Simulation summary

WSeTe [P-6m2, #187], (0001) in-plane biaxial strain of +0.75%; r²SCAN+D3(BJ); mean electron effective mass: 0.43 m_e
SnSiC2 [P3m1, #156], ε_[1-100] = -3%, uniaxial; GGA-PBEsol; mean electron effective mass: 0.39 m_e
Al2AsSb [Pmn2_1, #31]; GGA-PBEsol; mean electron effective mass: 0.34 m_e
Mo3WS8 [P-6m2, #187], +1.5% axial strain along [11-20] at fixed cross-section; GFN1-xTB (tight binding); mean electron effective mass: 0.84 m_e
Na3PO4 [I-42m, #121]; GGA-PBE; mean electron effective mass: 0.50 m_e
TaScO4 [Cmc2_1, #36], at 5 GPa; r²SCAN (remark: doubtful); mean electron effective mass: 1.92 m_e
RbCsF2 [P4/mmm, #123]; GGA-PBE; mean electron effective mass: 0.46 m_e
SnSi5C6 [Cm, #8], (001) in-plane biaxial strain of -2.4%; r²SCAN; mean electron effective mass: 0.37 m_e
NbScO4 [P-4m2, #115], at the lattice parameters of AlNbO4; r²SCAN (remark: doubtful); mean electron effective mass: 0.69 m_e
HfTi3O8 [Cmmm], +1.5% biaxial strain in the (010) plane, other dimensions held; GFN1-xTB (tight binding) (remark: doubtful); mean electron effective mass: 1.49 m_e
PbTiSr2O6 [P4/mmm, #123]; SCAN; mean electron effective mass: 0.22 m_e
GaAlAsP [Pmm2, #25], biaxially strained by +2.4% in the (010) plane, cell otherwise fixed; PBE+D3(BJ); mean electron effective mass: 0.10 m_e
ZnMgO2 [P3m1, #156], biaxially strained by +3% in the (0001) plane, cell otherwise fixed; LDA; mean electron effective mass: 0.23 m_e
Sc2Ge2Te5 [P-3m1, #164]; vdW-DF-cx; mean electron effective mass: 0.50 m_e
CdI2 [P4_2/nmc, #137], at the lattice parameters of HgI2; r²SCAN+D3(BJ); mean electron effective mass: 0.26 m_e
6H-SiC [P63mc]; GGA-PBE; mean electron effective mass: 0.50 m_e; vs experimental value: electron mass 0.69 m_e (6H)
Ti2BiNaO6 [P4mm, #99], biaxially strained by +1.5% in the (001) plane, cell otherwise fixed; LDA (remark: doubtful); mean electron effective mass: 0.82 m_e
rhombohedral TiBaO3, ε_[0001] = +3%, uniaxial; revPBE; mean electron effective mass: 1.26 m_e; vs experimental value: unstrained TiBaO3 (phase not stated): electron mass 10 m_e (smallest effective mass, slightly oxygen-deficient)
InY3S3Se3 [R3m, #160]; LDA; mean electron effective mass: 0.50 m_e
Tl2TeCl6 [Fm-3m], -2% uniaxial strain along [001]; GGA-PBE; mean electron effective mass: 0.44 m_e
Nb2SnO6 [R3, #146]; GGA-PBEsol; mean electron effective mass: 4.58 m_e
Ga2PI [R3m, #160]; rev-vdW-DF2; mean electron effective mass: 0.31 m_e
SnSi4C5 [R3m, #160]; GGA-PBE; mean electron effective mass: 0.39 m_e
Sn4S5Se3 [P3m1, #156], (0001) in-plane biaxial strain of +1.6%; PBE+D3(BJ); mean electron effective mass: 0.33 m_e
ZrGeSi2O8 [P2/m, #10]; r²SCAN; mean electron effective mass: 0.74 m_e
SnPbSr2F8 [P4mm, #99]; LDA; mean electron effective mass: 0.64 m_e
B2PSb [R3m]; r²SCAN; mean electron effective mass: 0.31 m_e
cubic CsPbBr3 [Pm-3m], +0.75% shear strain between [001] and [110]; GGA-PBE; mean electron effective mass: 0.23 m_e
ZrSiC2 [P3m1]; GGA-PBE (remark: doubtful); mean electron effective mass: 0.96 m_e
Ga3P2As [P3m1], -1.6% biaxial strain in the (0001) plane; PBE+D3; mean electron effective mass: 0.20 m_e
Al3GaSb4 [P-4m2, #115], at 4 GPa; LDA; mean electron effective mass: 0.30 m_e
SnMg2SiN4 [I-4, #82], ε_[001] = +1.6%, uniaxial; GGA-PBE; mean electron effective mass: 0.25 m_e